Calculated properties

Q: What does ωB97X-D3(BJ) give for gaseous AlMe(OMe)2 (name: dimethoxo(methyl)aluminium)?
A: The r(Al-C) (center to ligand) is 1.937 angstrom, the r(Al-O) (center to ligand) is 1.697 angstrom, the narrowest C–Al–O angle is 121 °, the maximum C–Al–O valence angle is 123 ° and the angle between two Al–O bonds is 117 °.